Calculated properties

When BiMoSbSe5 in P1 is calculated with r2SCAN+rVV10, the enthalpy of formation is -0.46 eV atom⁻¹.
We ran r²SCAN on In2RuTaO8 in P2/c and found that its average volume per atom is 11.9 A^3/atom.
We ran r2SCAN+rVV10 on nevskite (bismuth monoselenide) and found that its crystallographic density D_x is 7.96 g cm⁻³, its E_hull (compound itself excluded from the hull) is 5 meV per atom, its cohesion energy is 2.98 eV atom⁻¹ and its DOS at E_F is 0.06 per eV per atom. When BiSe (P-3m1) is measured, the density is 8.31 g/cm³ (nevskite, from X-ray cell).
When Zr2WN4 in Fd-3m, no. 227 is calculated with r²SCAN, the crystallographic density D_x is 7.85 g cm⁻³, the cohesion energy is 6.73 eV atom⁻¹ and the DOS at E_F is 0.26 per eV per atom.